First-principles data

According to learned potential, on a structure that it relaxed and DFT didn't, a (111)-oriented surface of PtIn₂ [#225] has a MLIP adsorption energy of COOH (MLIP-relaxed structure) of -0.43 eV, a MLIP adsorption energy of HCOO (MLIP-relaxed structure) of -0.89 eV and a ΔE_COOH* − ΔE_HCOO* (ML potential, geometry relaxed with the same potential) of 0.46 eV.